Simulation summary

zinc gold fluoride ZnAu₂F₁₂ (C2/c); r2SCAN; incompressibility 30 GPa
SrCaCu (C2/m); r2SCAN; incompressibility 22 GPa
magnesium ruthenium gallium boride Mg₂Ru₅GaB₂ (Pmc2₁); r2SCAN; incompressibility 199 GPa
intermetallic Sr₂Mg₁₂Au₇ (P6̄); r2SCAN; incompressibility 60 GPa
CeMnBr6 (P-31m); r²SCAN+U+rVV10; incompressibility 13 GPa
intermetallic SrLaAu₂ (Amm2); r2SCAN; incompressibility 55 GPa
Mn2N (P-31m); r2SCAN; incompressibility 107 GPa
MnBaGe₂S₆ (C2/c); r2SCAN; incompressibility 46 GPa
TaFeRh6 (P4/mmm); r2SCAN; incompressibility 265 GPa
intermetallic Sr₄Pt₃Ga (Pmm2); r2SCAN; incompressibility 47 GPa
ZnB₂C₈N₈ (zinc tetracyanoborate) (P3̄m1); r²SCAN+rVV10; incompressibility 22 GPa
thallium neodymium telluride TlNdTe₂ (R3̄m); r²SCAN+rVV10; incompressibility 34 GPa
rubidium manganese vanadium oxide RbMnVO₄ (P6₃); r²SCAN+U; incompressibility 33 GPa
Zr2MnGe2 (C2/m); r2SCAN; incompressibility 124 GPa
scandium cobalt iridium boride ScCoIr₂B₂ (Cmmm); r2SCAN; incompressibility 263 GPa
(C₆H₆O₂)(C₁₀H₂N₄) (P1̄); r²SCAN+rVV10; incompressibility 14 GPa
indium bismuth selenide In₃BiSe (P2₁/m); r²SCAN+rVV10; incompressibility 28 GPa
HfRhIr2 (P4/mmm); r2SCAN; incompressibility 280 GPa
β-Sn₄Ir; r2SCAN; incompressibility 83 GPa
GaSO₄F (C2/c); r2SCAN; incompressibility 80 GPa
SrIr3Ga2 (P6/mmm); r2SCAN; incompressibility 165 GPa
intermetallic LaNi₃CuAl (P2/m); r2SCAN; incompressibility 124 GPa
MnV₃P₆O₂₄ (P1); r²SCAN+U; incompressibility 66 GPa
intermetallic YZn₃Ga (I4mm); r2SCAN; incompressibility 87 GPa
Hg₃SeO₁₀Te₂ (P2₁); r²SCAN+rVV10; incompressibility 63 GPa
intermetallic YbRhAl (Pnma); r2SCAN; incompressibility 102 GPa
intermetallic CrIr₈ (I4/mmm); r2SCAN; incompressibility 344 GPa
intermetallic VMo₃ (Immm); r2SCAN; incompressibility 256 GPa
ScTeS (Cmcm); r²SCAN+rVV10; incompressibility 53 GPa
Rb₇SmFe₆O₃₄P₈ (P1̄); r²SCAN+U; incompressibility 52 GPa
Co2NiPt3 (Cmmm); r2SCAN; incompressibility 228 GPa
USb (uranium antimonide) (Pm3̄m); r²SCAN+rVV10; incompressibility 87 GPa; vs measured: bulk modulus = 84 GPa (8-coordinate, high-pressure phase)